{"compound": "(2×1) Si(100) with one chlorine atom chemisorbed on each atom of the surface dimers", "system": "etch step (*Si)2(*SiCl)SiCl + Br2(g) → (*Si)2SiBrCl + *SiBrCl (Br2 breaking the Si-Si dimer bond), cell area 1.18 nm²", "method": "r2SCAN+rVV10", "remark": "a ligand bridges two atoms, which the equation doesn't show", "change in the cell's outward dipole (with the products adsorbed, from the surface before the step) [e Å]": 0.06}
{"compound": "isolated neutral Ca–Y atom pair", "system": "zero of energy at infinitely separated atoms, lowest electronic state obtained", "method": "scalar-relativistic Hartree-Fock", "remark": "not checked against measurements", "interaction energy (2 Å apart) [eV]": 5.725, "interaction energy (2.2 Å apart) [eV]": 3.318, "interaction energy (2.4 Å apart) [eV]": 1.880, "interaction energy (2.6 Å apart) [eV]": 0.932, "interaction energy (2.8 Å apart) [eV]": 0.327}
{"compound": "interstitial F at the metastable form of the coincidence interface of Al-terminated θ-CuAl2(001) with N-terminated WC-type TaN(0001)", "system": "one solute atom per 1.08 nm², matched at 3:15 surface cells, rotated by 15°, TaN strained by 0.1% and -3.7%", "method": "RPBE", "remark": "the same calculation in r2SCAN missed its lab check; an idealized interface, with no sites tried inside the TaN; the clean interface may be only metastable; a lower structure may exist; the fracture surfaces are metastable; a lower, rearranged form on a fracture surface isn't counted; the conductor would break within itself first", "Rice-Wang change in the work of separation per solute atom (negative if embrittling) (solute on the TaN fracture surface) [eV]": -1.72}
{"compound": "OH-terminated α-cristobalite SiO₂(101), 4.9 single SiOH/nm²", "system": "reaction O-H* + Ir(EtCp)(cod) → O-Ir(cod)* + EtCpH (first ligand exchange; cod = 1,5-cyclooctadiene), 1.63 nm² supercell", "method": "r2SCAN+rVV10", "length of the new Ir-O bond in the product [Å]": 1.99}